Within r2SCAN+rVV10 and r2SCAN, CdGeTe$_{4}$Tl$_{2}$ (I$\bar{4}$2m) is found to have an average high-frequency dielectric constant ε$_{∞}$ of 11.92.